First-principles data

GaP, P vacancy next to a Mg atom occupying a Ga lattice site, charge -1, spin 1/2, about Cs symmetry, nucleus: P with 4 Ga at 2.35 to 2.38 Å, 5.85 Å from the atom with the most spin, mean of 2 alike; PBEsol on HSE06 geometries (remark: the isotropic part lacks core polarization; in a test radical the isotropic part was over 25% off the all-electron value); isotropic ³¹P hyperfine coupling constant: 100 MHz; axial hyperfine parameter b of phosphorus-31 (with A∥ = a + 2b): 9.98 MHz
InP, P vacancy next to a N atom occupying a P lattice site, charge 0, spin 1/2, about C1 symmetry, nucleus: P with 4 In at 2.54 to 2.63 Å, 6.3 Å from the atom with the most spin; PBEsol on HSE06 geometries (remark: this charge is never the stable one; the isotropic part lacks core polarization; in a test radical the isotropic part was over 25% off the all-electron value); isotropic ³¹P hyperfine coupling constant: 57.9 MHz; axial hyperfine parameter b of phosphorus-31 (with A∥ = a + 2b): 2.19 MHz